1. amorphous In-Ga oxide (In:Ga = 1:2), O atom (of a hydroxyl; neighbours Ga at 2.08 Å (which has 5 O), Ga at 2.13 Å (5 O), In at 2.20 Å (6 O); H at 1.000 Å; 1.0 Å from the defect) at interstitial H (charge +1; as a hydroxyl; nearest metals In at 2.5 Å, In at 2.5 Å, In at 2.7 Å, Ga at 2.7 Å and Ga at 2.7 Å), 1 eV broadening, energy scale calibrated to ZnO's measured peak: LAK with a full core hole on r2SCAN geometries (remark: such values missed their lab check; a learned potential made the glass) O K-edge absorption onset at a cross section of 0.25 Mb 533.68 eV, O K-edge XAS centroid (528–548 eV) 539.90 eV, O K-edge XAS peak position (1st of 2 peaks) 535.1 eV, position of the 2nd of 2 oxygen K-edge absorption peaks 540.6 eV
2. CCC* on Al/Cu-terminated η2-CuAl(001), Miller indices in the b < c < a setting: rev-vdW-DF2 (remark: this method missed its lab check) formation energy ΔEf with respect to gaseous CH4 and H2 6.53 eV
3. Si, complex formed by a zinc substitutional and a zinc substitutional (Zn_Si–Zn_Si), in its lowest form at each charge: DD-r2SCAN (remark: the spin is unsure) V_rel (q = 0) 5.2 Å^3, biaxial strain coefficient of the formation energy, (001) plane, tensile strain positive, charge state q = 0 -41 meV/%, minimum ∂E_form/∂ε over orientations, uniaxial tension along [110] with lateral relaxation, charge state 0 -52 meV/%, maximum ∂E_form/∂ε over orientations, uniaxial tension along [110] with lateral relaxation, charge state 0 14 meV/%
4. TiN (Fm-3m, no. 225), beryllium diffusing by the vacancy mechanism, on Ti's site, paired with a vacancy of Ti: optB86b-vdW on r2SCAN geometries (remark: not checked against measurements) binding energy of the solute–vacancy pair (positive values mean binding) 0.10 eV